Calculated properties

Calculations on Al(CH3)3F(ads) → Al(CH3)3(ads) + F(ads) on the Mo(321) surface with harmonic transition-state theory on RPBE//rev-vdW-DF2 (remark: only an estimate, as no saddle converged) yield a log10 of the backward rate constant in s⁻¹ (300 °C, per site at unit coverages) of 2.4. With harmonic transition-state theory on RPBE//rev-vdW-DF2, we obtain for Si3H8(ads) → SiH3SiH2SiH2(ads) + H(ads) on Si-terminated tetragonal MoSi2(112) a log10 of the backward rate constant in s⁻¹ (300 °C, per site at unit coverages) of -0.9 and a log10 of the reaction probability per collision from the gas (300 °C) of -11.0.